First-principles data

We ran r2SCAN+rVV10 on Y2Zn6Ge3 [P-62m] and found that its density is 6.77 g/cm³, its energy above competing phases is 9 meV/atom, its cohesive energy is 3.26 eV/atom and its states at Fermi level is 0.15 per eV per atom. We ran GGA-PBEsol on Hf2GaSb3 [P-4m2] and found that its resistivity at 300 K of a square wire 8 nm wide is 40.7 μΩ cm. We ran r2SCAN with the coupling to phonons on CaYSi4 [I-4m2] and found that its Sommerfeld coefficient γ in r2SCAN is 7.26 mJ/(mol K²). When tellurium(IV) fluoride (TeF4) [P2_12_12_1] is calculated with r²SCAN, the magnetic moment is 0.00 μB/atom.